With DFT-PBEsol, we obtain for Ti substituting for Si at the (103)[010] symmetric tilt grain boundary in C11b WSi2 (one solute atom per 1.00 nm²) (remark: not checked against measurements) a segregation energy at the most stable site, relative to a substitutional site in bulk WSi₂ (negative = favorable segregation) of -1.57 eV.